Calculated properties

HSE06 on r²SCAN geometries run on amorphous indium-gallium oxide (1:5 In:Ga), Ga atom (bonded to 5 O at 1.88 to 2.01 Å), pristine structure from quench run 8 (remark: such values missed their lab check; a learned potential made the glass; the sign means little, as η is near 1) finished: quadrupole coupling C_Q of ⁷¹Ga = 13.3 MHz